Computed values

With GGA-PBEsol, we obtain for rhombohedral InAlN2 (R3m) (pressure: 8 GPa) (remark: doubtful) a static εr of 10.4.

Calculations on a sheet of Bi2Te3 (+1% uniaxial strain along a shortest lattice vector) with PW91 yield a theoretical band gap of 0.98 eV.

With GGA-PBE, we obtain for tetragonal In3GaP4 (I422) (remark: doubtful: it includes the strain energy of another functional's geometry) a formation energy per atom of 0.28 eV per atom.

Calculations on monoclinic AuBiP2O7 (C2) with MACE-MPA-0 (machine-learned potential) yield a frequency of the lowest Γ-point optical mode (negative values denote imaginary frequencies) of 58.01 1/cm.